DFT results

Task: estimate the r2SCAN shifted to the HSE06 gap result for CuZnW2O8 in P1.
Answer: refractive index at 589 nm (at 26° from c) 2.10, refractive index at 589 nm (at 32° from b) 2.26 and refractive index at 589 nm (at 29° from a) 2.30

Task: estimate the r2SCAN result for Y2Au3Al4Sn in P-4m2.
Answer: shear modulus 36.2 GPa, Young's modulus 97.1 GPa, Poisson ratio 0.34, density 8.22 g/cm³, hydrostatic bulk modulus 102 GPa and universal anisotropy index 0.31

Task: estimate the r2SCAN result for Pb3Bi2O8 in C2/m.
Answer: electrons per atom (filled shells, Bi 6p) 1.3, band centre from the valence band top (filled shells, Bi 6p) -3.55 eV, electrons per atom (filled shells, O 2p) 4.9 and band centre from the valence band top (filled shells, O 2p) -2.50 eV

Q: What does r2SCAN+U give for Cs2AgCuF6 in I4/mmm?
A: The field gradient Vzz (Cu) is -17.7 ×10²¹ V/m², the field gradient's asymmetry (Cu) is 0.00, the quadrupole coupling size (Cu) is 94.3 MHz and the highest NQR line (Cu) is 47.2 MHz.

Q: What does r2SCAN give for ordered Cu3I0.5Br0.5O4 in Fm-3m?
A: The sizes of spin moments (with spin-orbit coupling, Cu) is 0.57 μB.

Task: estimate the r2SCAN+U shifted to the HSE06 gap result for MgNiO2 in I41/amd.
Answer: refractive index at 589 nm (across c) 1.99 and refractive index at 589 nm (along c) 1.92

Task: estimate the r2SCAN+rVV10 result for RaRuCl6 in C2/c.
Answer: nearest neighbours (Ru–Cl) 2.30 Å and nearest neighbours (Ra–Cl) 3.26 Å

Q: What does r2SCAN give for CaPd4Au8 in I4/mmm?
A: The quadrupole coupling size (Pd) is 70.5 MHz and the highest NQR line (Pd) is 20.2 MHz.

Q: What does r2SCAN+rVV10 give for Rb2CrSe3 in Cmcm?
A: The volume is 30 Å³/atom.

Q: What does r2SCAN+SOC give for TaVPd4 in Pmmm?
A: The magnetic anisotropy constant is 0.29 MJ/m³ and the magnetic anisotropy energy is 0.16 meV per magnetic atom.

Task: estimate the r2SCAN+U+rVV10 shifted to the HSE06 gap result for Cs2CaVBr6 in R-3m.
Answer: refractive index at long wavelengths 1.78, electronic permittivity 3.16, refractive index at 589 nm 1.81, birefringence at long wavelengths 0.011, birefringence at 589 nm 0.013 and Abbe number 37

Q: What does r2SCAN shifted to the HSE06 gap give for Ag2TiV2S6 in C2/m?
A: The refractive index at 589 nm (nearly perpendicular to the bc plane) is 2.59, the refractive index at 589 nm (along b) is 2.91 and the refractive index at 589 nm (at 4° from c) is 3.08.

Task: estimate the r2SCAN result for Pd6GeSi2 in P-62m.
Answer: electrons per atom (filled shells, Pd 4d) 9.3, band centre from the Fermi level (filled shells, Pd 4d) -3.54 eV, electrons per atom (filled shells, Ge 4s) 1.4, band centre from the Fermi level (filled shells, Ge 4s) -9.59 eV, electrons per atom (filled shells, Ge 4p) 2.8 and band centre from the Fermi level (filled shells, Ge 4p) -4.42 eV

Q: What does r2SCAN give for Er2MoO6 in C2/c?
A: The hole mass (along c) is 0.75 m_e.

Task: estimate the r2SCAN+rVV10 result for LaY2Se4 in Cmcm.
Answer: interband ε2 (0.5 eV) 12, interband ε2 (0.75 eV) 12, interband ε2 (1 eV) 6.1, interband ε2 (1.25 eV) 3.7, interband ε2 (1.5 eV) 2.2 and interband ε2 (2 eV) 1.1

Q: What does r2SCAN give for inverse spinel Mg2SnO4 in Imma?
A: The electron mass (along b) is 0.32 m_e, the electron mass (along c) is 0.33 m_e and the electron mass (along a) is 0.36 m_e.

Task: estimate the r2SCAN+rVV10 result for HfPoS in P3m1.
Answer: permittivity at 633 nm (ε1) 1.5 and permittivity at 633 nm (ε2) 4.4

Q: What does r2SCAN+rVV10 give for C11H14N4O9 in P21?
A: The electrons per atom (filled shells, N 2p) is 2.4 and the band centre from the valence band top (filled shells, N 2p) is -7.53 eV.

Q: What does r2SCAN+rVV10 give for C30H22N2S6 in P-1?
A: The energy of formation is 0.0 eV/atom.

Q: What does HSE06 give for Cs3PrTm2Se6 in C2/m (remark: 4f levels left out)?
A: The computed least direct gap is 3.01 eV.

Q: What does r2SCAN give for Y6PtCu2 in Immm?
A: The mean Bader charge (Y) is 1.11 e, the mean Bader charge (Pt) is -3.10 e and the mean Bader charge (Cu) is -1.78 e.

Q: What does r2SCAN give for Nb6W5Al in Immm?
A: The reflectance (450 nm) is 54 %, the reflectance (550 nm) is 59 %, the reflectance (633 nm) is 63 % and the reflectance (650 nm) is 63 %.

Q: What does r2SCAN give for Sc2GaGe2 in P4/mbm?
A: The mean interband ε2 from 800 to 2500 nm is 34.

Task: estimate the r2SCAN result for CaCu2Ga3 in P6/mmm.
Answer: reflectance (450 nm) 55 %, reflectance (550 nm) 56 %, reflectance (633 nm) 71 % and reflectance (650 nm) 72 %

Task: estimate the r2SCAN+U result for CoPa2SnO8 in Cmmm.
Answer: mean Bader charge (Co) 1.45 e, mean Bader charge (Pa) 3.00 e, mean Bader charge (Sn) 2.59 e and mean Bader charge (O) -1.25 e

Q: What does r2SCAN give for AuZnGa in F-43m?
A: The unscreened plasma energy of free electrons is 8.74 eV, the plasmonic quality −ε1/ε2 at 633 nm is 2.3, the sunlight absorbed by an opaque piece is 19 %, the daylight through a 10 nm film is 38 % and the mean interband ε2 from 800 to 2500 nm is 26.

Task: estimate the r2SCAN result for Ag2PdF4 in P21/c.
Answer: mean electron mass 1.80 m_e

Task: estimate the r2SCAN result for Ca5Al4 in C2/m.
Answer: shear modulus 20.1 GPa, Young's modulus 50.3 GPa, Poisson ratio 0.25, density 1.93 g/cm³, hydrostatic bulk modulus 32.6 GPa and universal anisotropy index 0.98

Q: What does r2SCAN give for Sr2N2F in C2/c?
A: The shear modulus is 28.4 GPa, the Young's modulus is 72.8 GPa, the Poisson ratio is 0.28, the density is 4.11 g/cm³, the hydrostatic bulk modulus is 54.4 GPa and the universal anisotropy index is 0.32.

Task: estimate the r2SCAN result for CaRh6As4 in P-6m2.
Answer: permittivity at 633 nm (ε1) 6.4 and permittivity at 633 nm (ε2) 20

Task: estimate the r2SCAN+rVV10 result for LaGeBi in Cmcm.
Answer: plasma frequency 4.71 eV, rms Fermi velocity 9.17 ×10⁵ m/s, resistivity times mean free path 23.2 ×10⁻¹⁶ Ω m², lowest plasma frequency 1.74 eV, highest plasma frequency 6.03 eV and resistivity times mean free path along best axis 16.0 ×10⁻¹⁶ Ω m²

Q: What does r2SCAN+rVV10 give for BaZn2SnBi in P4/nmm?
A: The interband ε2 (0.5 eV) is 23, the interband ε2 (0.75 eV) is 20, the interband ε2 (1 eV) is 18, the interband ε2 (1.25 eV) is 12, the interband ε2 (1.5 eV) is 13 and the interband ε2 (2 eV) is 27.